Calculated properties

Formula, System, Method, Remark, Energy of the substitutional Bi above the most stable state of Bi there [eV], Energy of the pair of substitutional Bi and a vacancy on Rh sites above the most stable state of Bi there [eV]
Bi diffusion along the coincidence interface of Rh(111) with Al-terminated α-Al₂O₃(0001), "3:1 heterointerface supercell, azimuthal angle 30°, misfit strain of -2.2% and -2.2% accommodated in Al₂O₃", RPBE, the same calculation in r2SCAN missed its lab check; an idealized interface; the cell's two interfaces act on each other across the thin layer, 0.00, 0.24
Bi diffusion along the Σ11 (113)[1-10] symmetric tilt grain boundary in fcc Rh, -, RPBE, the same calculation in r2SCAN missed its lab check, 0.00, 0.49